Computed values

DFT (PBEsol) gives the (010) face of Se3Ti2 (P2_1/m) (8.8 Å thin film) a density of states within about 0.2 eV of the Fermi energy of 0.546 states/eV per atom.
DFT (r2SCAN) gives a (11-20) film of LaZrPd2Sb2 (about 9 Å thick (on the ordered crystal's own axes), with Ce for the outermost La) a density of states within about 0.2 eV of the Fermi energy of 0.398 states/eV per atom, a spin polarization ratio near the Fermi energy of 64.08 % and a largest local spin magnetic moment μ_spin of 1.233 μ_B.
DFT (PBEsol) predicts that the (100) face of Ag2Au6Zn3 (C2/m) (9.2 Å thin film) (remark: doubtful) has a density of states within about 0.2 eV of the Fermi energy of 0.352 states/eV per atom.
N12 gives the (100) face of Bi2CuY (P4/nmm) (9.0 Å thin film) a density of states within about 0.2 eV of the Fermi energy of 0.460 states/eV per atom.
HSE12s predicts that the (110) surface of Fe5Pt4Pd (P2/m) (6.9 Å film) has a density of states within about 0.2 eV of the Fermi energy of 0.260 states/eV per atom, a spin polarization ratio near the Fermi energy of 0.00 % and a largest local spin magnetic moment μ_spin of 3.638 μ_B.
hybrid DFT (HSE06) gives the (110) surface of TaW5 (C2/m) (12.0 Å film) a density of states within about 0.2 eV of the Fermi energy of 0.440 states/eV per atom.
r2SCAN+D4+SOC gives the (10-10) face of AuBi2Sb (R-3m) (3.7 Å thin film) (remark: doubtful) a density of states within about 0.2 eV of the Fermi energy of 0.408 states/eV per atom.
r2SCAN+SOC gives Ag3W5 (Immm) a density of states within about 0.2 eV of the Fermi energy of 0.650 states/eV per atom.